[PBEsol ΔSCF on r²SCAN+rVV10 geometries] aminated (001) surface of monoclinic HfO2 with 3.8 bridging NH2 and 3.8 bridging OH groups per nm², O atom (bonded to C, and to Hf of the surface; accepting an H bond from O) of intact adsorbed acetylacetone (enol), coverage 0.95 per nm² (remark: its lab check passed, but had no case like this; the surface is metastable, as it has a lower form; at best metastable, as a reacted form is lower): O 1s core ionization energy (relative to the vacuum level of the surface with no adsorbate, calibrated using one experimental peak) = 536.87 eV, XPS chemical shift of O 1s from the substrate component = 2.06 eV